DFT results

monoclinic Ga2Ge2O7 (C2/m, monoclinic) by DFT-r2SCAN => effective mass of electrons 0.28 mₑ
LaNbO4 (P2/c), neutral Nb vacancy, 24-atom cell, from the pure elements by DFT-PBEsol => defect formation energy 16.89 eV
monoclinic ScNb2O6 (scandium niobium oxide) (P2_1/c, monoclinic), (001)-oriented surface, 8.5 Å thick by DFT-r2SCAN => workfunction 4.28 eV
orthorhombic Zr3TaSi2 (zirconium tantalum silicide) (Fmm2, orthorhombic), tungsten substitutional on tantalum (WTa), 1 of 6 replaced by TM => electronic density of states near the Fermi level (within about 0.4 eV) 0.479 states/eV per atom
cubic intermetallic HfVMn4 (F-43m, cubic), yttrium substitutional on hafnium (Y(Hf)), 1 of 4 replaced by DFT-r2SCAN (remark: doubtful) => electronic density of states near the Fermi level (within about 0.4 eV) 0.868 states/eV per atom, degree of spin polarisation around EF -1.42 %, total spin magnetic moment of the cell 25.05 Bohr magnetons, largest local spin magnetic moment μ_spin 2.870 Bohr magnetons
rhombohedral IrPd3As8 (iridium palladium arsenide) (R-3, rhombohedral), (0001)-oriented surface, 3.5 Å thick by r2SCAN+SOC => electronic density of states near the Fermi level (within about 0.2 eV) 0.458 states/eV per atom
monoclinic Ti2ZrMoS8 (titanium zirconium molybdenum sulfide) (C2/m, monoclinic) by r2SCAN+rVV10 => net magnetic moment μ 0.17 μB per atom
Co2Pt7 (Fmmm) by DFT-PBEsol => formation enthalpy -0.06 eV atom⁻¹
orthorhombic PbCu2O3 (lead copper oxide) (Cmmm, orthorhombic) by DFT-PBEsol (remark: doubtful: it relaxed to a cell whose proportions differ from the given one's by over 8%) => mean atomic volume 13.5 Å3/atom
ScCoH3 (Cmcm) by DFT-r2SCAN => bulk modulus K 126 GPa
Ca2AsH (P4/nmm), (100) surface, 6.5 Å film by SCAN+rVV10 => calculated min. direct gap 1.718 eV
hexagonal intermetallic TaCo3 (P6_3/mmc, hexagonal), (0001)-oriented surface, 4.1 Å thick by DFT-PBEsol => electronic density of states near the Fermi level (within about 0.2 eV) 0.930 states/eV per atom, degree of spin polarisation around EF -54.06 %, largest local spin magnetic moment μ_spin 1.060 Bohr magnetons
tetragonal AlGe2Sb (I-42d, tetragonal) by PET-OMat-S (machine-learned potential) => polycrystalline shear modulus in the Voigt-Reuss-Hill approximation 31.62 GPa, Young's modulus (Voigt–Reuss–Hill average) 78.24 GPa, elastic stiffness constant C11 79.11 GPa, elastic stiffness constant C12 35.43 GPa, elastic stiffness constant C13 33.99 GPa, elastic stiffness constant C33 81.47 GPa
hexagonal Sc3CuZn3Si2 (scandium copper zinc silicide) (P-62m, hexagonal) by DFT-PBEsol => lowest Γ-point phonon frequency excluding acoustic modes (imaginary reported as negative) 133.9 1/cm
tetragonal intermetallic MgSnBi2 (I-42d, tetragonal), lead substitutional on tin (PbSn), Pb doping level: 10% by TPSSh (remark: doubtful) => calculated maximum gap around the Fermi energy 0.279 eV, calculated gap between the highest occupied and lowest unoccupied levels 0.279 eV
monoclinic Nb3MoAs6 (niobium molybdenum arsenide) (Cm, monoclinic) by DFT-r2SCAN => mean nearest-neighbour (NN) distance of molybdenum for a coordination number of 6 2.572 angstrom, mean nearest-neighbour (NN) distance of niobium for a coordination number of 6 2.625 angstrom
trigonal ZnHfN2 (zinc hafnium nitride) (P3m1, trigonal) by DFT-r2SCAN => unit-cell parameter a 3.246 angstrom, unit-cell edge length c 5.281 angstrom
monoclinic intermetallic Fe3Co3Pt2Ni2 (Pm, monoclinic), iridium substitutional on platinum (IrPt) (14-fold site), 1 of 6 replaced by DFT-PBEsol => unit-cell parameter a 6.384 angstrom, b-axis lattice constant 2.720 angstrom, unit-cell edge length c 6.773 angstrom, mean distance between the dopant and its 14 nearest neighbours 2.703 angstrom, change in average atomic volume -0.201 %
Y6As5Bi (C2/m), (010) surface, 18.6 Å film by DFT-HSE06 (remark: doubtful: it includes the strain energy of another functional's geometry) => γ_surf 1.50 J/m2
tetragonal V2NbTa2C5 (vanadium niobium tantalum carbide) (I4/mmm, tetragonal), (110)-oriented surface, 8.7 Å thick by DFT-PBEsol => electronic density of states near the Fermi level (within about 0.2 eV) 0.519 states/eV per atom
hexagonal copper germanide (Cu3Ge) (P6_3/mmc, hexagonal), (10-11)-oriented surface, 12.2 Å thick by vdW-DF2 => electronic density of states near the Fermi level (within about 0.2 eV) 0.309 states/eV per atom
tetragonal intermetallic Ta5Rh4Pt (P4/mmm, tetragonal), (101)-oriented surface, 11.2 Å thick by HISS => electronic density of states near the Fermi level (within about 0.2 eV) 0.539 states/eV per atom
CsICl6 (R-3m), neutral Cs vacancy, 32-atom cell, from the pure elements by r2SCAN+rVV10 => defect formation energy 6.02 eV
tetragonal intermetallic MgY2Rh (P4/mmm, tetragonal), indium substitutional on magnesium (InMg), 1 of 8 replaced by r2SCAN+rVV10+SOC (remark: doubtful: it includes the strain energy of another functional's geometry) => substitution energy E_sub -1.25 eV